Q: What does r2SCAN meta-GGA give for TbY<sub>3</sub>Au<sub>2</sub>As<sub>4</sub> (10-12) (P6<sub>3</sub>/mmc, No. 194)?
A: The surface energy is 1.2 J/m2.

Q: What does r2SCAN meta-GGA give for HfAu<sub>8</sub> (10-13) (P-31m, No. 162) (remark: perhaps lowered by a distortion)?
A: The surface energy is 0.9 J/m2.

Task: estimate the r2SCAN meta-GGA result for the (010) surface of triclinic WO3 (P-1).
Answer: surface energy 0.7 J/m2

Task: estimate the r2SCAN+rVV10 result for Pt<sub>9</sub>Si<sub>2</sub>As<sub>6</sub> (110) (Fm-3m, No. 225).
Answer: surface energy 1.2 J/m2

Q: What does r2SCAN meta-GGA give for Ni<sub>3</sub>GaGe<sub>2</sub>Si<sub>3</sub> (100) (Imm2, No. 44) (spin-paired calculation)?
A: The surface energy is 1.2 J/m2.

Task: estimate the DFT (PBEsol) result for Ni<sub>2</sub>CuZn<sub>2</sub>Si (111) (P4/mmm, No. 123) (spin-paired calculation).
Answer: surface energy 1.6 J/m2

Task: estimate the r2SCAN meta-GGA result for WAlCN (10-10) (P6<sub>3</sub>mc, No. 186).
Answer: surface energy 2.9 J/m2

Task: estimate the r2SCAN+U result for Ba<sub>3</sub>TiO<sub>5</sub> (111) (P4/ncc, No. 130) (remark: perhaps lowered by a distortion).
Answer: surface energy 0.8 J/m2